Calculated properties

| compound | symmetry | case | theory | formation energy with Fermi level in mid gap [eV] |
|---|---|---|---|---|
| MgHg3Te4 | P-43m, cubic | Mg antisite on the Hg site (MgHg), under the most favorable growth conditions for the defect | r²SCAN+rVV10 with HSE06 band edges | 0.03 |
| AgCuCdSiS4 | I-4 | interstitial H, in the growth that favours it most | r²SCAN with HSE06 band edges | 1.65 |
| chalcopyrite BeSnAs2 | I-42d | Sb on Sn's site, in the growth that favours it most | r²SCAN with HSE06 band edges | 0.83 |
| PtF4 | Fdd2 | interstitial Li, in the growth that favours it most | r²SCAN with HSE06 band edges | 0.40 |